r2SCANh run on orthorhombic AlBaP3Th (Pnma) finished: formation energy = -1.34 eV/atom
r²SCAN run on tetragonal C4Ta4W (P4/nmm) finished: formation energy = -0.61 eV/atom
r2SCAN+rVV10 run on Ba3GaSe5 (C2/m) finished: formation energy = -1.78 eV/atom
r²SCAN run on orthorhombic CaNiO3 (Pnma) finished: formation energy = -1.82 eV/atom
r2SCAN+rVV10 run on triclinic As6Cs2Te (P-1) finished: formation energy = -0.37 eV/atom
r²SCAN run on La4Ru12Rh3As49 (R-3) finished: formation energy = -0.55 eV/atom
r²SCAN run on triclinic O4SbTa (P-1) finished: formation energy = -2.38 eV/atom
r2SCAN+rVV10 run on Cr2Ge3O12 (P21/c) finished: formation energy = -1.72 eV/atom
r²SCAN run on monoclinic BeGe2N4Zn (Pc) finished: formation energy = -0.53 eV/atom
r2SCAN+rVV10 run on tetragonal Ir2Os (I4/mmm) finished: formation energy = 0.00 eV/atom
r²SCAN run on TaIr3PtAu (C2/m) finished: formation energy = -0.43 eV/atom
r2SCAN+rVV10 run on triclinic EuGe15SiTe31 (P1) finished: formation energy = -0.08 eV/atom